First-principles data

- Lu4FeCd3 (space group P4/mmm, no. 123): HSE06 hybrid DFT volume 22.9 Å³/atom
- WRhCoCu (space group F-43m): r²SCAN-L net magnetic moment 0.27 μB/atom
- LiZrPdGa (space group P-43m, no. 215): DFT (PBEsol) volume 15.5 Å³/atom
- YHf2NbO8 (space group I-4m2, no. 119): BLYP (remark: doubtful) hole mass (harmonic mean over directions) 8.617 m_e
- ordered Cd0.25Hg0.25Zn0.5S (space group I-42m, no. 121): MACE-MPA-0 (machine-learned potential) (remark: without LO-TO splitting) highest zone-center phonon frequency 285 cm-1
- MgAlInSnO6 (space group R3): DFT-LDA calculated smallest direct gap 2.772 eV
- C10H6O6 (space group C2/c): HISS calculated band gap 3.55 eV
- Tl2HCl (space group P4/mmm, no. 123): DFT-LDA lowest optical phonon at the zone centre (negative if imaginary) -459.8 cm⁻¹
- Cs2PoBr6 (space group Fm-3m): HSE06 hybrid DFT calculated band gap 3.10 eV
- HfTaV2C4 (space group C2/m), +3% uniaxial strain along [100]: PBEsol+DMFT largest lasting moment of a d shell in the paramagnet 0.171 μB, largest instantaneous moment of a d shell 1.749 μB, mass enhancement of the quasiparticles 1.184
- Cu2CdGeTe4 (space group I-42m), +2% uniaxial strain along [001], other dimensions held: B1WC calculated band gap 0.58 eV
- La4PtZn2Pd (space group Pmm2): HSE06 hybrid DFT formation energy -0.70 eV/atom
- C10H14N4NiO10 (space group P-1), at 6 GPa: vdW-DF-cx net magnetic moment 0.05 μB/atom
- ordered SnS1.5Te0.5 (space group P3m1, no. 156): rev-vdW-DF2 volume 25.2 Å³/atom
- ordered GeS0.2Se0.4Te0.4 (space group R-3m, no. 166), pressure: 2 GPa: r²SCAN+rVV10 calculated band gap 0.00 eV
- Sc4TiMnCu6 (space group P-3m1, no. 164): PET-OMat-S (machine-learned potential) lowest optical phonon at the zone centre (negative if imaginary) 89.95 cm⁻¹
- SiBi4Se7 (space group P-3m1, no. 164), -3% (0001) biaxial strain: r²SCAN+rVV10 lattice constant a 3.969 Å, lattice constant c 23.45 Å, density 7.356 g/cm³, mean distance to the nearest neighbour 2.818 Å, shortest distance from Si to its first shell of neighbours 2.736 Å, longest distance from Si to its first shell of neighbours 2.736 Å
- La3Zn4Sn2 (space group C2/m, no. 12): DFT (PBEsol) formation energy -0.55 eV/atom
- GaAlBP3 (space group Cm, no. 8): HSE06 hybrid DFT volume 17.1 Å³/atom
- Ti3Ni2AgAl15 (space group Cm): DFT (PBEsol) volume 15.5 Å³/atom
- PtRu (space group R-3m): DFT (PBEsol) bulk modulus 320 GPa
- EuHgSnSe4 (space group Ama2, no. 40): PBE+U volume 30.4 Å³/atom
- WV3S4Te4 (space group P-6m2, no. 187): PBEsol+DMFT largest lasting moment of a d shell in the paramagnet 0.798 μB, largest instantaneous moment of a d shell 2.026 μB, mass enhancement of the quasiparticles 1.565
- WPt2Cd (space group P4/mmm, no. 123): PET-OMat-S (machine-learned potential) shear modulus (Hill average) 62.71 GPa, Young's modulus (Hill average) 168.2 GPa, elastic constant C11 307.2 GPa, elastic constant C12 96.44 GPa, elastic constant C13 136.8 GPa, elastic constant C33 232.9 GPa